Calculated properties

| formula | symmetry | case | theory | remark | result |
|---|---|---|---|---|---|
| Pd$_{5}$Mn$_{3}$ | P2/m | - | vdW-DF2 | - | calculated bandgap 0.00 eV |
| HgCs | Pm$\bar{3}$m | - | r2SCAN+rVV10+SOC | - | DOS within ~0.2 eV of E$_{F}$ 1.065 states/eV per atom; mean Fermi speed 4.641 10⁵ m/s |
| TlSc$_{3}$ | Pm$\bar{3}$m | - | PBEsol | without LO-TO splitting | highest Γ-point phonon frequency 229 cm^-1 |
| BiScNa$_{2}$Se$_{2}$S$_{2}$ | P2/m | +0.5% (001) biaxial strain | HSE06 | - | strong-absorption onset (α = 10 μm⁻¹) 3.259 eV; 589 nm reflectivity 23.00 %; 589 nm refractive index 2.843; imaginary part of the refractive index at 589 nm 0.000; 193 nm refractive index 1.535; imaginary part of the refractive index at 193 nm 2.129 |